DFT results

Measurements on As2Se3 (amorphous) find an optical gap of 1.76 eV (Tauc plot). Measurements on As2Se3 (phase not stated) find a smallest direct gap of 2.0 eV (single crystal, 300 K, optical absorption). With HSE06 hybrid DFT, we obtain for As₂Se₃ (P2₁2₁2) a calculated minimum vertical gap between the valence and conduction bands of 1.94 eV and a bandgap calculated with spin–orbit coupling (SOC) of 1.72 eV. With r2SCAN meta-GGA, we obtain for the (010) surface of LuY4Co4Al3 (Cmcm) a work function φ of 3.54 eV. With HSE06+D3, we obtain for Zn₉O₉HF (P2₁) a calculated minimum vertical gap between the valence and conduction bands of 2.62 eV, a mass density of 5.50 g cm⁻³ and an E_hull (compound itself excluded from the hull) of 33 meV/atom. With the study of doping limits (r²SCAN, against HSE06's band edges), we obtain for Ga₃In₅O₁₂ (P6₃/mmc) an n-type doping limit below the conduction band minimum of -1.82 eV. With r2SCAN meta-GGA, we obtain for Ni₂CoB₃ (Cmcm) a mass density of 7.40 g cm⁻³, an E_hull (compound itself excluded from the hull) of 6 meV/atom, an E_coh of 5.69 eV per atom and an electronic DOS g(EF) of 0.33 per eV per atom. With r2SCAN meta-GGA, we obtain for Na2GaIO6 (P21/c) a mass density of 5.31 g cm⁻³ and an E_hull (compound itself excluded from the hull) of 27 meV/atom. With r²SCAN+rVV10, we obtain for CaBe2Sb2 (P-3m1) a magnetic moment per atom of 0.00 Bohr magnetons per atom. Calculations on a (110) slab of NaGeSiN₃ (Cc) with DD-RSH-CAM, as a correction to r²SCAN+rVV10 yield an IP (DD-RSH-CAM) of 5.92 eV and an electron affinity (EA) from the DD-RSH-CAM hybrid functional of 0.08 eV. With r2SCAN meta-GGA, we obtain for BiTaO4 (Pnna) a shear modulus of elasticity of 49 GPa and an E-modulus of 126 GPa. Calculations on CrNi₂₄Zn₅O₃₀ (C2/m) with r²SCAN+U yield a ΔEf of -1.30 eV per atom. With r2SCAN meta-GGA, we obtain for Tl₂Ti₇B₁₂ (P6̄m2) a volume of 10.3 A^3/atom. With r2SCAN meta-GGA, we obtain for Sr₃SiO₄S (Pnma) a calculated Eg of 4.01 eV. With r2SCAN meta-GGA, we obtain for NiZr2Te4 (P-1) a ΔEf of -0.92 eV per atom. Calculations on MgF₂ (I4₁/amd) with DFT (PBEsol) yield an average surface energy of the equilibrium crystal shape of 0.56 J/m2, a Wulff area fraction of the main facet family of 79 %, an equilibrium crystal shape (ECS) flatness of 1, an elongation of the crystal's equilibrium form of 1.12, a sphericity of the equilibrium crystal shape of 0.89 and an E_form (5 nm NP) of -3.445 eV per atom. With r²SCAN+rVV10, we obtain for a (101) slab of Rb₂Ge₂SiO₇ (P2₁) a surface energy per unit area of 0.77 J/m2. In experiments on Mo3Se4 (R-3), the band gap is 0 eV (Chevrel phase, a metal, no gap). Calculations on Chevrel Mo₃Se₄ with r²SCAN+rVV10 yield a calculated Eg of 0.00 eV.